Computed values

| Crystal | Symmetry | Case | Method | Result |
|---|---|---|---|---|
| Na2Ni5CoO12 | P2/m | - | r2SCAN+U | shear elastic modulus 45 GPa; Young's modulus 113 GPa |
| Cl1 Ga1 Se1(11-21) surface | P3m1 | - | r2SCAN+rVV10 | surface formation energy 0.4 J/m^2 |
| Ba1 In4 Te7 | Pmn2_1 | - | r2SCAN+rVV10 | E_form -0.7 eV per atom |
| Au2 Ba1 O4 | I4_1/a | - | r2SCANh | ε_∞ 5.44; lowest optical phonon frequency ω_opt(Γ) 90 1/cm; maximum zone-center phonon frequency with LO-TO splitting 696 1/cm |
| Cd1 Mg1 Te4 | R-3 | - | r2SCAN+rVV10 | total magnetic moment per atom 0.0 μB/atom |
| Hf1 K1 N3 O1 Rb1 Ta1 | Pbca | - | HSE06 hybrid DFT | computed VBM–CBM gap 3.2 eV |
| Cu1 La1 Se1 Te1 | P2_1/c | - | derived from AMSET without the carriers' screening of phonons (r2SCAN's bands fitted to HSE06's, with spin-orbit coupling), and from the phonons' Boltzmann equation (r2SCAN+rVV10) | dimensionless figure of merit at 600 K, optimized over hole concentration, with the phonon thermal conductivity scaled from 300 K 0.27 |
| N1 Os1 Re3 | P6_3mc | - | DFT (PBEsol) | bulk modulus K 418 GPa |
| Ni3Si2 | Cmcm | (010) surface, no spin | r2SCAN meta-GGA | surface formation energy 1.8 J/m^2 |
| Cd2In6Sn2AsP9 | C2 | (100) surface | r2SCAN+rVV10 | surface formation energy 0.8 J/m^2 |
| Bi1 F6 N1 O1 | Pa-3 | - | r2SCAN+rVV10 | total magnetic moment per atom 0.0 μB/atom |
| Ir2 Ni1 | Pnma | - | r2SCAN meta-GGA | TDDFT reflectance at 58.4 nm 24.9 %; TDDFT reflectance at 30.4 nm 2.43 %; inverse absorption coefficient α⁻¹ at 58.4 nm from time-dependent density functional theory 4.1 nm; inverse absorption coefficient α⁻¹ at 30.4 nm from time-dependent density functional theory 13.1 nm |